{"formula": "trigonal VPtS₃Se", "sg": "P3m1, no. 156", "case": "NSP calculation", "xc": "RPA@PBEsol", "remark": "doubtful: it includes the strain energy of another functional's geometry", "energy relative to the ferromagnetic start [meV per V atom]": 58.66}